Calculated properties

- Tl2CeGeSe4 (P2/m): r2SCAN+rVV10 electron effective mass 23.00 m0
- triclinic Zr2ON2 (P1, triclinic): r2SCAN electron effective mass 0.74 m0
- Ba3PbO4 (C2/m): r2SCAN electron effective mass 0.84 m0
- trigonal SrBa2Sb2 (P-3m1, trigonal): r2SCAN+rVV10 electron effective mass 0.41 m0
- triclinic C11H9N3 (P-1, triclinic): r2SCAN+rVV10 electron effective mass 7.10 m0
- triclinic V3NaO6 (P-1, triclinic): r2SCAN+U electron effective mass 16.00 m0
- monoclinic Bi2CaO5 (C2/c, monoclinic): r2SCAN electron effective mass 2.40 m0
- orthorhombic VPaAgS4 (Imma, orthorhombic): r2SCAN electron effective mass 5.40 m0
- TaNbS4 (Pm): r2SCAN+rVV10 electron effective mass 2.40 m0
- anti-CdCl2-type Cs2O (R-3m, rhombohedral): r2SCAN+rVV10 electron effective mass 0.38 m0
- monoclinic C9H15ClN2O3 (P21, monoclinic): r2SCAN+rVV10 electron effective mass 3.70 m0
- K2Co(SeO4)2·6H2O Tutton's salt: r2SCAN+U electron effective mass 0.63 m0